First-principles data

low-density amorphous structure of InGaZnO4 at 5.53 grams per cubic centimetre, metal with the most spin at interstitial H (charge 0; with a neutral H atom or a hole on O)
functional: LAK on r²SCAN geometries
remark: a learned potential made the glass; the isotropic part lacks core polarization; such forms are almost never the stable ones; most sites ionize in HSE06
isotropic ⁶⁷Zn hyperfine coupling (mean over 9 sites where that is Zn): -48.0 MHz
isotropic ⁶⁷Zn hyperfine coupling (lowest of 9 sites where that is Zn): -73.0 MHz
isotropic ⁶⁷Zn hyperfine coupling (highest of 9 sites where that is Zn): -7.0 MHz
scatter (1σ) of the isotropic ⁶⁷Zn hyperfine coupling (over 9 sites where that is Zn): 20 MHz

cubic molybdenum in No. 229, substitutional Zr on the Mo site at the 1/2⟨111⟩ screw dislocation, slip vector 1/2⟨111⟩, line sense along ⟨111⟩, one defect per 8.1 Å of dislocation length
functional: PBEsol
distance from Zr to its nearest atom (at the core): 2.7 Å
Löwdin charge of Zr (at the core): -0.09 e
distance of its best site from the core's centre: 2.9 Å
excess Voronoi volume of its best site in the clean core: 1.6 %

antipolar Pbca polymorph of Hf0.5Zr0.5O2 co-substituted with aluminum (6.25% of metal sites) and silicon (3.12% of metal sites) and compensated by oxygen vacancies (1.56% of oxygen sites), no applied stress, one SQS realization with cell contents Zr15Hf14Al2SiO63
functional: r²SCAN+rVV10
remark: not checked against measurements
shortest edge of the pseudocubic cell: 5.008 Å
middle edge of the pseudocubic cell: 5.048 Å
longest edge of the pseudocubic cell: 5.183 Å

wurtzite AlN co-doped with Sr (4.17% of cation sites) and Ti (4.17% of cation sites), no applied stress, one SQS realization with cell contents Al44Sr2Ti2N48
functional: LDA
remark: the same calculation in r2SCAN+rVV10 missed its lab check
electromechanical coupling kt²: 9.0 %

the gas-phase dissociative ionization e⁻ + Ru(C2H4)(CO)4 → Ru(C2H4)(CO)3⁺ + CO + 2 e⁻
functional: PBE0-D3(BJ)//ωB97X-D3(BJ)
remark: not checked against measurements
thermochemical threshold energy at 0 K: 8.78 eV

gas-phase dissociative electron attachment e⁻ + SnH2(PMe3) → SnH2⁻ + PMe3
functional: PBE0-D3(BJ)//ωB97X-D3(BJ)
remark: not checked against measurements
thermochemical threshold energy at 0 K: 0.07 eV

non-crystalline In–Ga–Zn oxide with [In]:[Ga]:[Zn] = 1:2:1, Ga atom (neighbours O at 1.88, 1.92, 1.96, 1.97 and 1.98 Å; nearest metal Ga at 2.87 Å; 4.31 Å from the defect) at an O vacancy (charge +1; the missing O was bonded to 3 In; nearest metals In at 2.0 Å, In at 2.2 Å, In at 2.8 Å, Ga at 3.3 Å and Ga at 3.9 Å)
functional: LAK on r²SCAN geometries
remark: a learned potential made the glass; this form is never the stable one in HSE06
net s spin on the atom (in its PAW sphere): 0.004 electrons
net p spin on the atom (in its PAW sphere): 0.000 electrons
net d spin on the atom (in its PAW sphere): 0.001 electrons

CN* → C* + N* on Al/Sc-terminated Al3Sc(111)
functional: harmonic transition-state theory on RPBE//rev-vdW-DF2
remark: an adsorbed atom has sunk below the surface
log10 of the backward rate constant in s⁻¹ (300 °C, per site at unit coverages): -1.1

α-aluminium oxide, palladium substitutional on aluminum
functional: r²SCAN with HSE06 band edges
remark: such peaks were too low in GaN
emission peak if radiative (electron capture at charge 0): 2.92 eV

Ba5Ga5Pb in P-6m2, r2SCAN structure
functional: r²SCAN + SOC
ballistic conductance per area (across the (0001) plane): 0.158 ×10¹⁵ S/m²
ballistic conductance per area (across the (10-10) plane): 0.190 ×10¹⁵ S/m²
ballistic conductance per area (across the (11-20) plane): 0.201 ×10¹⁵ S/m²
ballistic conductance per area (across the (10-11) plane): 0.200 ×10¹⁵ S/m²

reaction NH* → H* + N* on Si-terminated TiSi(210) (axes b < c < a)
functional: rev-vdW-DF2
remark: this method missed its lab check
activation barrier from the adsorbed reactant: 1.50 eV

non-crystalline In–Ga–Zn oxide with [In]:[Ga]:[Zn] = 2:1:1, O atom (bonded to 2 In and 1 Ga; 3.96 Å from the defect) at interstitial H (charge -1; as H on metal; nearest metals Zn at 1.7 Å, In at 2.0 Å, Ga at 2.7 Å, In at 3.2 Å and In at 3.3 Å)
functional: r2SCAN
remark: such values missed their lab check; a learned potential made the glass; usually not the lowest form at this charge
quadrupole coupling C_Q of ¹⁷O: 5.07 MHz
field-gradient asymmetry η: 0.41

bare Ru(0001), reaction Ru(dmbd)(CO)3 → Ru(dmbd)(CO)2* + CO* (Ru(dmbd)(CO)3 = tricarbonyl(2,3-dimethylbutadiene)ruthenium) at a full inhibitor layer of pyridine (bound by pyridine → pyridine*; 2.5 per nm²), 1.57 nm² cell, gas at 10 Pa
functional: transition-state theory on rev-vdW-DF2//r²SCAN+rVV10
remark: not checked against measurements; from a constrained structure, not a true saddle; other bonds change too; the inhibitors move aside, over an unknown barrier; the rate leaves out the wait in a deeper state, so may be far too fast; the top may be a constrained point on the way into the layer; with estimated vibrations
log10 of the rate constant of the reaction from the adsorbed state in s⁻¹ (250 °C): -5.7

PtCd in P4/mmm, r2SCAN structure
functional: r²SCAN + Boltzmann transport with a constant mean free path
remark: this method missed its lab check; the mean Hall coefficient's sign depends on the scattering that is assumed
ordinary weak-field Hall coefficient at 295 K (negative if electron-like) (field along a): -0.531 ×10⁻¹⁰ m³/C
ordinary weak-field Hall coefficient at 295 K (negative if electron-like) (field along c): 4.00 ×10⁻¹⁰ m³/C
ordinary weak-field Hall coefficient at 295 K (negative if electron-like) (averaged over directions): 0.978 ×10⁻¹⁰ m³/C

clean TiN(100), reaction SiMe3(NEt2) → C7H18NSi* + H* (by C-H scission, with the H going to the surface's N; SiMe3(NEt2) = (diethylamino)trimethylsilane), in-plane cell area 1.16 nm², pressure of the gas 10 Pa
functional: transition-state theory on optB88-vdW//r²SCAN+rVV10
remark: r2SCAN+rVV10 missed its lab check on sticking probabilities; with estimated vibrations
log10 of the rate constant of the reaction from the adsorbed state in s⁻¹ (250 °C): 1.2

sixfold-coordinated site on ScF3(100), reaction Sc* + 3 F* + HCl(g) → Sc vacancy + ScF2Cl(g) + HF(g) at a top Sc atom (originally bonded to 6 F), 1.62 nm² slab cell
functional: RPBE//r²SCAN+rVV10
remark: r2SCAN+rVV10 missed its lab check on which materials etch; includes a rearrangement of the surface; the vacancy's form may be peculiar to r2SCAN+rVV10
overall reaction energy per atom removed: 4.33 eV

amorphous In2O3, In atom (bonded to 5 O at 2.02 to 2.19 Å), defect-free, quenched sample 4
functional: r²SCAN with semicore states
remark: such values missed their lab check, which had only other elements; a learned potential made the glass; the sign means little, as η is near 1
quadrupole coupling C_Q of ¹¹⁵In: 196 MHz

fragmentation of gaseous CrO2Cl(NH2)⁺ to CrOCl(NH2)⁺ and a neutral O atom
functional: ωB97M-V//ωB97X-D3(BJ)
remark: not checked against measurements; unsure, as CCSD(T) disagrees; the double hybrid and the other functionals disagree; spin-contaminated
dissociation energy at 0 K: 2.85 eV

interstitial O in amorphous In-Ga oxide (In:Ga = 1:2), at a site where it rests at charge 0 as a peroxide ion, with O bonded to Ga at 1.95 Å, In at 2.25 Å, and O bonded to Ga at 1.97 Å, In at 2.30 Å
functional: HSE06 (relaxed in HSE06)
remark: a learned potential made the glass; not checked against measurements, and a related check on crystals missed; one site in one model; includes a lasting rearrangement of the glass
transition level above valence band (0/-2): 1.61 eV

the gas-phase reaction MoOCl4 + C6H5OH → MoO(OC6H5)Cl3 + HCl, second reactant: a molecular model of a phenolic hydroxyl; surface modeled: an oxidised carbon mask, or a resist
functional: transition-state theory with Eckart tunneling on ωB97M-V//ωB97X-D3(BJ)
remark: not checked against measurements
log10 of the reaction probability per collision (100 °C, high-pressure limit): -7.7
log10 of the reaction probability per collision (200 °C, high-pressure limit): -7.4
log10 of the reaction probability per collision (300 °C, high-pressure limit): -7.2
log10 of the reaction probability per collision (400 °C, high-pressure limit): -7.0

tetragonal (P42/nmc) HfO2 doped with La on 6.25% of the cation sites, with compensating vacancies on 1.56% and uncompensated vacancies on 3.12% of the O sites, no applied stress, one SQS realization with cell contents Hf30La2O61
functional: HSE06
remark: not checked against measurements; the tetragonal cell is distorted, and is tetragonal only on average
shortest edge of the pseudocubic cell: 5.118 Å
middle edge of the pseudocubic cell: 5.118 Å
longest edge of the pseudocubic cell: 5.158 Å

the reaction Rh(CH2CHCH)(CO)2* → Rh(CO)2* + CH2CHCH* on Rh(111)
functional: RPBE//rev-vdW-DF2
remark: this method puts whole depositions too far uphill
reaction energy (each species adsorbed separately): 0.15 eV

cubic scandium(III) oxide, fluorine in an interstitial position
functional: DD-RSH-CAM
remark: a lower state may be missing; the guest may have taken a host atom's site; this method missed its lab check
highest stable charge: 3 e

tetragonal lead titanium oxide in No. 99, ruthenium substitutional on lead
functional: r2SCAN
distance from the Ru atom to its nearest neighbour, O (charge -1): 2.06 Å
displacement of the Ru atom from the lattice site (charge -1): 1.72 Å
distance from the Ru atom to its nearest neighbour, O (charge -2): 2.05 Å
displacement of the Ru atom from the lattice site (charge -2): 1.61 Å